Task: estimate the AM05 result for MnP2Ru in P2_1/m.
Answer: density of states within about 0.2 eV of the Fermi level 0.576 states/eV per atom

Q: What does r²SCAN give for Co2Te3 in R-3?
A: The density of states within about 0.2 eV of the Fermi level is 0.344 states/eV per atom, the spin polarisation near the Fermi level is 3.63 % and the largest spin moment on one atom is 1.681 μB.

Q: What does PBE+rVV10L give for IrOTe in P3m1?
A: The density of states within about 0.2 eV of the Fermi level is 1.068 states/eV per atom and the mean Fermi velocity is 2.331 10⁵ m/s.

Q: What does r²SCAN give for IrMo in P-6m2?
A: The density of states within about 0.2 eV of the Fermi level is 0.747 states/eV per atom and the mean Fermi velocity is 6.034 10⁵ m/s.

Task: estimate the MS2 result for orthorhombic CuTe.
Answer: density of states within about 0.2 eV of the Fermi level 0.332 states/eV per atom and mean Fermi velocity 7.588 10⁵ m/s

Task: estimate the SCAN result for rocksalt NW.
Answer: density of states within about 0.2 eV of the Fermi level 0.660 states/eV per atom

Q: What does LDA (VWN) give for CN3Ti4 in Cmmm?
A: The density of states within about 0.2 eV of the Fermi level is 0.371 states/eV per atom.

Task: estimate the LDA result for Ag2Na3 in P4/mmm (pressurized to 1 GPa).
Answer: density of states within about 0.2 eV of the Fermi level 0.268 states/eV per atom

Q: What does PBE give for CoRuSi4 in R-3m (pressurized to 8 GPa)?
A: The density of states within about 0.2 eV of the Fermi level is 0.342 states/eV per atom.

Q: What does PBEsol give for CoCu in R-3m?
A: The density of states within about 0.2 eV of the Fermi level is 0.981 states/eV per atom, the mean Fermi velocity is 3.419 10⁵ m/s, the spin polarisation near the Fermi level is -64.80 %, the largest spin moment on one atom is 1.541 μB and the energy relative to the Cm structure is 5.62 meV/atom.

Task: estimate the PBEsol result for CoAgAl2 in P4/mmm.
Answer: density of states within about 0.2 eV of the Fermi level 0.341 states/eV per atom, mean Fermi velocity 6.230 10⁵ m/s and spin polarisation near the Fermi level 5.00 %

Task: estimate the PW91 result for CoNi6Pd in P4/mmm.
Answer: density of states within about 0.2 eV of the Fermi level 1.312 states/eV per atom, spin polarisation near the Fermi level -75.92 % and largest spin moment on one atom 1.798 μB

Task: estimate the PBEsol result for AgLi2O4Ta in P-6m2.
Answer: density of states within about 0.2 eV of the Fermi level 0.187 states/eV per atom

Task: estimate the PBE result for Se2SnTeZn2 in P-3m1.
Answer: density of states within about 0.2 eV of the Fermi level 0.154 states/eV per atom

Q: What does PBE give for InN2P in P3m1 (fixed InBN2 cell)?
A: The density of states within about 0.2 eV of the Fermi level is 0.452 states/eV per atom and the mean Fermi velocity is 3.198 10⁵ m/s.

Task: estimate the SCAN result for FeAs in P63/mmc (remark: not the ground state).
Answer: density of states within about 0.2 eV of the Fermi level 0.984 states/eV per atom, mean Fermi velocity 2.711 10⁵ m/s, spin polarisation near the Fermi level -48.79 % and largest spin moment on one atom 2.030 μB
Experiment gives FeAs (MnP type, Pnma) an ordered moment of 0.5 μB (for Fe, double-helical spin order).